We ran r2SCAN+U on FeCaBa₂O₆ (Fm3̄m) and found that its N_5d(EF) of Ba in states/(eV·Ba atom) is 0.053, its N_3d(EF) of Ca in states/(eV·Ca atom) is 0.018, its N_3d(EF) of Fe in states/(eV·Fe atom) is 0.016 and its N_2p(EF) of O in states/(eV·O atom) is 0.70.
We ran r2SCAN+rVV10 on BiCd₂Rb₂As (P4mm) and found that its CBM effective mass is 0.18 m_e.
When Ce₂CaK₃S₆ (C2/m) is calculated with r2SCAN+rVV10, the magnetic moment is 0.0 μ_B/atom.
We ran r2SCAN+rVV10 on Ag₃TeS₃Cl (R3m) and found that its ab-plane hole mass is 1.2 m_e and its m*h,∥c is 0.86 m_e.
When Co3Cr4(PO4)6 (P-1) is calculated with r2SCAN+U, the 45 component of the elastic stiffness tensor in Voigt notation is -1.2 GPa, the 46 component of the elastic stiffness tensor in Voigt notation is -1.4 GPa and the 56 component of the elastic stiffness tensor in Voigt notation is 1.8 GPa.
We ran r²SCAN on Mn₄NbHf₃ (Pmmm) and found that its abs(m_spin) on Hf (SOC) is 0.31 Bohr magnetons, its abs(m_spin) on Nb (SOC) is 1.04 Bohr magnetons and its spin contribution to the total magnetic moment with SOC is 6.04 μB per formula unit.
When TaRhIr (P63/mmc) is calculated with r²SCAN, the dNN(Ta–Rh) is 2.54 Å and the dNN(Ir–Ir) is 2.73 Å.
We ran r²SCAN on Mg3Al11 (Immm) and found that its unscreened intraband plasma energy is 7.14 eV, its lowest bare plasma energy over all polarisations is 6.29 eV, its energy of the lowest-lying plasmon is 14.53 eV, its plasmonic figure of merit −ε′/ε″ at 633 nm is 1.2, its solar absorptivity of the opaque material is 16 % and its T_vis of a 10 nm film is 9 %.
We ran r²SCAN on Mg3HgO4 (Pmn21) and found that its computed E_gap is 1.7 eV.
When V2Cr4Al3C3 (C2/c) is calculated with r²SCAN, the maximum spin moment within an atomic sphere is 1.28 Bohr magnetons and the relative energy of the lowest-lying non-altermagnetic spin structure (lowest altermagnet taken as zero) is -41 meV per magnetic atom.
When Sr₃P₁₄ (P2₁/c) is calculated with r²SCAN, the r2SCAN gap without SOC is 2.10 eV.
We ran r2SCAN+U on Pb2Cu3B4O11 (P2/c) and found that its principal component of the electric field gradient at the lead site is -27.1 ×10²¹ V/m² and its asymmetry parameter of the electric field gradient at Pb is 0.98.